Calculated properties

1. YCo2B2 [I4/mmm], r2SCAN structure: r2SCAN + Boltzmann transport with a constant relaxation time (remark: this method missed its lab check on Hall coefficients for a constant mean free path) normal Hall coefficient at 295 K (low field along a, negative for n-type conduction) 2.01 ×10⁻¹⁰ m³/C, initial slope dρ_H/dB of the ordinary Hall resistivity at 295 K for B ∥ c (negative if electron-like) 2.42 ×10⁻¹⁰ m³/C, 295 K ordinary Hall coeff. (low field, avg. over directions, − for electrons, + for holes) 2.15 ×10⁻¹⁰ m³/C
2. SiH4 adsorbed on fluorinated monoclinic HfO2(001) with 7.6 bridging F per nm², intact molecule, surface coverage 0.95 nm^-2: r2SCAN+rVV10 (remark: one of several forms of this termination; the surface is metastable, as it has a lower form) shortest adsorbate–surface H–Hf distance 2.27 Å, largest change in d(Si–H) from the free to the adsorbed molecule 0.014 Å
3. amorphous Si3N4 with surface densities of 4.3 NH2 and 4.3 NH per nm², reaction N-H* + TaCl5 → N-TaCl4* + HCl, 1.16 nm² of surface per supercell: r2SCAN+rVV10 (remark: this method missed its lab check on barriers; includes a surface proton's move; its edge-sharing tetrahedra may be unusually reactive; one patch of a glass that a learned potential made; the slab has a lower form) transition-state energy relative to the adsorbed state 0.95 eV
4. clean Ru(0001) surface, surface Ru atom (bonded to 9 Ru, and to Cl of the adsorbate; level with the adsorbate-free surface's top heavy atom; one of 7 alike) beside the adsorbed product of the step MoOCl4 → MoOCl3* + Cl*, areal coverage of 0.99 per square nanometer: r2SCAN ΔSCF on r2SCAN+rVV10 geometries (remark: its lab check passed, but had no case like this; the product may have lower forms) Ru 3d5/2 core-electron binding energy (CEBE) from EF on a scale anchored to one measured line 279.69 eV, Ru 3d5/2 CLS relative to the substrate component -0.30 eV, Ru 3d5/2 CLS in the initial-state approximation, relative to the substrate peak -0.25 eV, final-state contribution to the Ru 3d5/2 core-level shift relative to the substrate peak -0.05 eV
5. monoclinic (P21/c) ZrO2 with Gd on 6.25% of the cation sites and F on 3.12% of the anion sites, stress-free, one quasi-random Zr30Gd2O62F2 cell: LDA (remark: not checked against measurements) short lattice constant of the pseudocubic cell 5.117 Å, intermediate axis length of the pseudocubic unit cell 5.192 Å, pseudocubic long-axis length 5.269 Å
6. clean Cu(111) surface, reaction [C2H5O]* + Hf(NEtMe)4 → NEtMe* + [C2H5O]Hf(NEtMe)3 (Hf(NEtMe)4 = tetrakis(ethylmethylamido)hafnium) at a full inhibitor layer of ethanol (bound by EtOH → C2H5O* + ½ H2; 4.7 per nm²), less one molecule per cell,, in-plane cell area 1.48 nm², pressure of the gas 10 Pa: transition-state theory on optB88-vdW//r2SCAN+rVV10 (remark: not checked against measurements; with estimated vibrations) log₁₀ of the net reaction rate per surface site (s⁻¹) at 150 °C, side reactions ignored -3.9, log₁₀ of the net reaction rate per surface site (s⁻¹) at 250 °C, side reactions ignored -4.0, log₁₀ of the net reaction rate per surface site (s⁻¹) at 350 °C, side reactions ignored -4.0
7. reaction Rh(Cp)* → Rh* + (Cp)* on Rh(111): optB88-vdW//rev-vdW-DF2 (remark: this method puts whole depositions too far uphill) reaction energy for separately adsorbed reactants and products 0.13 eV
8. LiNbO3-type TaLiO3, germanium atom occupying a tantalum lattice site (GeTa), optimal growth conditions for doping, Ge at -3.27 eV and Ta at -8.33 eV on a chemical-potential scale where the pure elements are 0: r2SCAN with HSE06 band edges (remark: not checked against measurements) defect formation energy with EF halfway between the VBM and CBM 0.77 eV
9. sinoite (Si2N2O), tin atom occupying a silicon lattice site (SnSi), total spin moment of 0 μB in the 0 charge state and 1 μB in the -1 charge state: DD-r2SCAN + one-dimensional multiphonon theory with HSE06 coupling (remark: one charge is never the lowest (negative U); one vibration describes it poorly; near or past the s-wave limit, so it only shows fast capture; such values missed their lab check badly, and real capture can be far faster) electron-capture cross section of the 0 charge state at room temperature, direct multiphonon process 9.4e-14 cm²
10. gas-phase dissociation Hf(EtCp)(NMe2)3⁺ → Hf(EtCp)(NMe2)2⁺ (rearranged) + NMe2: ωB97M-V//ωB97X-D3(BJ) (remark: not checked against measurements) dissociation energy D_0 2.10 eV
11. decomposition of H2* to 2 H* on Si-terminated TaSi2(10-12): r2SCAN+rVV10//rev-vdW-DF2 (remark: the same calculation in rev-vdW-DF2 missed its lab check; DFT didn't follow the whole path) transition-state energy relative to the adsorbed reactant 0.54 eV, transition-state energy referenced to the vapor-phase reactant 0.49 eV
12. low-density amorphous structure of InGaZnO4 at 5.53 grams per cubic centimetre, O atom (neighbours In at 2.08 Å (which has 4 O), In at 2.18 Å (5 O), In at 2.28 Å (6 O), In at 2.33 Å (5 O); 2.65 Å from the defect) at an O vacancy (charge +2; the missing O was bonded to 3 In and 1 Ga; nearest metals In at 1.7 Å, Ga at 2.5 Å, In at 2.5 Å, In at 2.6 Å and Zn at 3.0 Å): r2SCAN with a full core hole (remark: such values missed their lab check; a learned potential made the glass; includes a lasting rearrangement of the glass) shift in the O K-edge absorption threshold with respect to the same atom without the defect 0.37 eV, O K-edge absorption centroid shift relative to the same atom without the defect -0.10 eV
13. alpha-Al2O3 [R-3c], Y migration by the vacancy mechanism, path: the lowest for long-range travel, on Al's site, paired with a vacancy of Al, charge -3: HSE (remark: not checked against measurements) activation barrier for hopping 2.41 eV
14. gaseous MoH2F2, name: difluorodihydridomolybdenum: ωB97M-V//ωB97X-D3(BJ) (remark: not checked against measurements; a ground state's spin is unsure) first vertical ionization energy 9.52 eV, IP_ad (cation rearranges during geometry optimization) 8.88 eV, VEA 1.11 eV, EA_ad 1.41 eV, VDE (anion) 2.22 eV
15. wurtzite InN [P63mc], interstitial Ni: HSE (remark: this charge state isn't settled) Ni–N nearest-neighbour bond length for charge +2 1.97 Å
16. polar orthorhombic (Pca21) HfO2 with N on 3.12% of the anion sites and compensating vacancies on 1.56% of the O sites, stress-free, Hf32O61N2 cell, uniform polarization reversal through the tetragonal structure: LDA (remark: not checked against measurements) energy barrier for polarization reversal 63.9 meV per formula unit, energy of the switched state referenced to the as-built state, dopants staying on the same sites 14.7 meV per formula unit, Psp (half the switching charge along c) 52.6 μC/cm2